Computed values

Ti2AlC in P63/mmc, diffusion of interstitial Cd by r2SCAN => Cd magnetic moment in the lowest-energy configuration 0 μB, defect relaxation volume in the ground state 16.4 Å³, shortest Cd-Al distance in the lowest-energy state 2.84 Å, shortest Cd-Ti distance in the lowest-energy state 2.85 Å
TaSi2 in P6222, diffusion of interstitial Cd by r2SCAN => magnetic moment of Cd at the transition state 0 μB, V_rel (saddle point) 27.1 Å³, shortest Cd-Si interatomic distance at the saddle point 2.33 Å, shortest Cd-Ta interatomic distance at the saddle point 2.61 Å